Compound, System, Functional, Remark, ΔBE(Hf 4f7/2) vs. the substrate peak [eV]
"HfO2(-111) (monoclinic, hydroxylated, 2.3 terminal OH nm⁻² + 2.3 bridging OH nm⁻²)", "Hf atom (bonded to 4 N, and to O of the surface) of intact adsorbed Hf(NEt2)4, coverage 0.57 per nm²", PBEsol ΔSCF on r2SCAN+rVV10 geometries, "its lab check passed, but had no case like this; at best metastable, as a reacted form is lower; less sure for a transition metal in a compound", -1.38